Computed values

first intermediate along the reaction coordinate for breaking the Si-N bond of Si(NH2)2(OH)-N(SiH3)2 (a cluster representing silicon nitride) with H2F3⁻ in aqueous medium, 3 further explicit waters, etchant at 1 mol/L, associative path; at this point: adduct | ωB97M-V/SMD//B3LYP-D4 | Wiberg bond order between the central Si and the leaving N: 0.66 | IAO net charge q(Si) of the central atom: 1.81 e | intrinsic atomic orbital (IAO) charge of the departing nitrogen: -1.34 e | Si–F Wiberg index for the newly created bond: 0.49
TS4 of Si-N bond breaking in SiF3-NHSi(CH3)3 (SiCN cluster model) by the OH⁻ anion in water, 3 further explicit waters, etchant at 1 mol/L, associative path; at this point: Si-N breaks | ωB97M-V/SMD//B3LYP-D4 | Wiberg bond order between the central Si and the leaving N: 0.14 | IAO net charge q(Si) of the central atom: 2.00 e | intrinsic atomic orbital (IAO) charge of the departing nitrogen: -0.98 e